Simulation summary

Task: estimate the optB88-vdW//rev-vdW-DF2 result for the Langmuir–Hinshelwood step MoCl5* + B* → MoCl4* + BCl* on the (321) surface of Mo precovered with 16.2 B per nm² (simulation cell of 1.11 nm² in the surface plane) (remark: the same calculation in rev-vdW-DF2 missed its lab check on clean surfaces' barriers; the search may have missed a lower arrangement of the layer; the clean surface was searched harder than the layer).
Answer: ETS(covered) − ETS(clean), both relative to the gas phase 2.44 eV

Q: What does r2SCAN+rVV10//rev-vdW-DF2 give for N2O* dissociation into N2* + O* on the Ru(0001) surface at an acac coverage of 2.5 nm⁻² (1.59 nm² cell, acac: acetylacetonate) (remark: the same calculation in rev-vdW-DF2 missed its lab check on clean surfaces' barriers; the clean surface's value is doubtful; the clean surface's cell may differ in width)?
A: The ETS(covered) − ETS(clean), both relative to the gas phase is -0.05 eV.

Q: What does optB88-vdW//rev-vdW-DF2 give for the reaction H2* + Cl* → HCl* + H* on Si-terminated NiSi2(111) precovered with 9.5 Cl per nm² (simulation cell of 1.15 nm² in the surface plane) (remark: the same calculation in rev-vdW-DF2 missed its lab check on clean surfaces' barriers; the barrier may be too high, as the path starts above the reactants' lowest state; the surface itself rearranges; the layer rearranges into a higher form than its reference, and a lower one may exist; DFT didn't follow the whole path)?
A: The ETS(covered) − ETS(clean), both relative to the gas phase is 1.81 eV.

Task: estimate the rev-vdW-DF2 result for the reaction Rh(EtCp)(chd)* → Rh(chd)* + (EtCp)* on Rh(211) precovered with 7.9 NH per nm² (1.78 nm² cell, chd: 1,3-cyclohexadiene) (remark: this method missed its lab check on clean surfaces' barriers; only an estimate, as no saddle converged; it binds differently on the clean surface; the clean surface's value is doubtful).
Answer: ETS(covered) − ETS(clean), both relative to the gas phase 3.96 eV

Task: estimate the rev-vdW-DF2 result for the reaction Ir(EtCp)(chd)* → Ir(cyclo[CH2CHCHCHCHCH])(EtCp)* + H* on Ir(211) precovered with 1.6 (EtCp) per nm² (1.82 nm² cell, chd: 1,3-cyclohexadiene) (remark: this method missed its lab check on clean surfaces' barriers; it binds differently on the clean surface; the clean surface's value is doubtful).
Answer: ETS(covered) − ETS(clean), both relative to the gas phase 2.12 eV

Q: What does r2SCAN+rVV10//rev-vdW-DF2 give for the reaction SiCl4* → SiCl3* + Cl* on Si-terminated Mo3Si(110) precovered with 3.0 CO per nm² (simulation cell of 1.35 nm² in the surface plane) (remark: the same calculation in rev-vdW-DF2 missed its lab check on clean surfaces' barriers; DFT didn't follow the whole path; the clean surface's value is doubtful)?
A: The ETS(covered) − ETS(clean), both relative to the gas phase is 0.05 eV.

Task: estimate the optB88-vdW//rev-vdW-DF2 result for the reaction Ti(CH3)2Cp2* + H* → Ti(CH3)Cp2* + CH4* on Si-terminated C54-TiSi2(111) precovered with 13.2 H per nm² (simulation cell of 1.82 nm² in the surface plane) (remark: the same calculation in rev-vdW-DF2 missed its lab check on clean surfaces' barriers; the layer has a lower arrangement that the search missed; the surface itself rearranges; the search may have missed a lower arrangement of the layer; may include a further rebuilding of the surface; only an estimate, as no saddle converged; the clean surface's cell may differ in width).
Answer: ETS(covered) − ETS(clean), both relative to the gas phase 0.10 eV

Q: What does RPBE//rev-vdW-DF2 give for the reaction Ni(CH2CHCH2)2* → Ni(CH2CHCH2)* + CH2CHCH2* on Al/Ni-terminated NiAl(110) precovered with 22.4 Ni per nm² (0.94 nm² cell) (remark: the barrier may be too high, as the path starts above the reactants' lowest state; the saddle has no imaginary mode on a rigid slab; the surface itself rearranges; the layer rearranges into a higher form than its reference, and a lower one may exist; the saddle is mainly another motion than the bond's breaking; it binds differently on the clean surface)?
A: The ETS(covered) − ETS(clean), both relative to the gas phase is -2.15 eV.

Q: What does rev-vdW-DF2 give for the elementary step CoH(PF3)4* → Co(PF3)4* + H* on CoSi(100) (Co/Si termination, Cl precoverage 6.4 nm⁻²) (simulation cell of 1.56 nm² in the surface plane) (remark: this method missed its lab check on clean surfaces' barriers; the clean surface's value is doubtful)?
A: The ETS(covered) − ETS(clean), both relative to the gas phase is 1.14 eV.

Task: estimate the optB88-vdW//rev-vdW-DF2 result for the reaction Al(CH3)2Cl* → Al(CH3)Cl* + CH3* on Al-terminated Al3Ta(110) precovered with 8.6 CH3O per nm² (1.4 nm² cell) (remark: the same calculation in rev-vdW-DF2 missed its lab check on clean surfaces' barriers; the layer has a lower arrangement that the search missed; the surface itself rearranges; the layer rearranges into a higher form than its reference, and a lower one may exist; the clean surface was searched harder than the layer; it binds differently on the clean surface; the clean surface's value is doubtful).
Answer: ETS(covered) − ETS(clean), both relative to the gas phase 1.89 eV

Q: What does rev-vdW-DF2 give for SiHCl3* dissociation to SiCl3* + H* on the (100) face of Ni-terminated δ-Ni2Si, axes chosen so that b < a < c, carrying 13.4 Si per nm² (simulation cell of 1.05 nm² in the surface plane) (remark: this method missed its lab check on clean surfaces' barriers; the surface itself rearranges; it binds differently on the clean surface)?
A: The ETS(covered) − ETS(clean), both relative to the gas phase is 1.58 eV.

Q: What does RPBE//rev-vdW-DF2 give for the reaction Al(C2H5)3* → Al(C2H5)2* + C2H5* on Al-terminated RuAl(100) precovered with 1.9 chd per nm² (1.61 nm² cell, chd: 1,3-cyclohexadiene) (remark: the barrier may be too high, as the path starts above the reactants' lowest state; the clean surface's cell may differ in width)?
A: The ETS(covered) − ETS(clean), both relative to the gas phase is 0.51 eV.

Q: What does rev-vdW-DF2 give for H elimination from adsorbed Rh(CH2CHCH2)(CO)2 to adsorbed Rh(CH2CCH2)(CO)2 on Si-terminated RhSi(011) (MnP-type, lattice axes b < a < c) carrying 7.6 I/nm² (simulation cell of 1.58 nm² in the surface plane) (remark: this method missed its lab check on clean surfaces' barriers; it binds differently on the clean surface)?
A: The ETS(covered) − ETS(clean), both relative to the gas phase is 3.44 eV.

Task: estimate the rev-vdW-DF2 result for the reaction AlH3(N(CH3)3)* → AlH3* + N(CH3)3* on Al/Sc-terminated Al3Sc(111) precovered with 2.5 (MeCp) per nm² (simulation cell of 2.03 nm² in the surface plane) (remark: this method missed its lab check on clean surfaces' barriers; the surface itself rearranges; the layer rearranges into a higher form than its reference, and a lower one may exist; may include a further rebuilding of the surface; it binds differently on the clean surface; the clean surface's cell may differ in width).
Answer: ETS(covered) − ETS(clean), both relative to the gas phase 0.53 eV

Q: What does optB88-vdW//rev-vdW-DF2 give for the transfer of one hydrogen atom from Rh(CH2CHCH2)(CO)2* to the surface, leaving Rh(CH2CHCH)(CO)2*, on Al/Rh-terminated RhAl(110) at an initial coverage of 15.8 Al* per nm² (simulation cell of 1.01 nm² in the surface plane) (remark: the same calculation in rev-vdW-DF2 missed its lab check on clean surfaces' barriers; the surface itself rearranges; it binds differently on the clean surface)?
A: The ETS(covered) − ETS(clean), both relative to the gas phase is 1.43 eV.

Q: What does RPBE//rev-vdW-DF2 give for the reaction CoCp(CO)2* → Co(CO)2* + (Cp)* on Si-terminated CoSi2(111) precovered with 16.1 Si per nm² (simulation cell of 1.49 nm² in the surface plane) (remark: DFT didn't follow the whole path; the clean surface's value is doubtful; it binds differently on the clean surface)?
A: The ETS(covered) − ETS(clean), both relative to the gas phase is -0.03 eV.